DFT (PBEsol) run on BiGa₂In₂P₃ (Cm) finished: mean atomic volume = 25.2 Å³/atom